Calculated properties

crystal  system  functional  remark  lg(r_net / s⁻¹) per site, competing pathways excluded, T = 250 °C  lg(r_net / s⁻¹) per site, competing pathways excluded, T = 400 °C  lg(r_net / s⁻¹) per site, competing pathways excluded, T = 550 °C
amorphous TiO2 with 4.1 OH/nm²  reaction O-[C5H13O2Si]* + MoCl5 → O-MoCl4* + [C5H13O2Si]Cl* at a full inhibitor layer of trimethoxy(propyl)silane (bound by Si(nPr)(OMe)3 + H* → SiC5H13O2* + CH4O; 2.0 per nm²), less one molecule per cell,, 1.46 nm² cell, gas at 10 Pa  transition-state theory on rev-vdW-DF2//r2SCAN+rVV10  not checked against measurements; from a constrained structure, not a true saddle; one patch of a glass that a learned potential made; the product can fall back, so it assumes a further step that takes 1 s; the true top may be higher; with estimated vibrations  -3.5  -5.8  -7.3